We ran transition-state theory on r²SCAN+rVV10 on the reaction O-H* + HfCp(OMe)3 → O-Hf(OMe)3* + CpH (HfCp(OMe)3 = (cyclopentadienyl)trimethoxohafnium) at a full inhibitor layer of (dimethylamino)trimethylsilane (bound by SiMe3(NMe2) + H* → SiC3H9* + C2H7N; 2.5 per nm²) on amorphous HfO2 with 6.7 OH/nm² (1.19 nm² cell, gas at 10 Pa) (remark: not checked against measurements; one patch of a glass that a learned potential made; with estimated vibrations) and found that its log10 of the net rate per site in s⁻¹, ignoring competing reactions (150 °C) is -20.5, its log10 of the net rate per site in s⁻¹, ignoring competing reactions (250 °C) is -18.0 and its log10 of the net rate per site in s⁻¹, ignoring competing reactions (350 °C) is -16.2.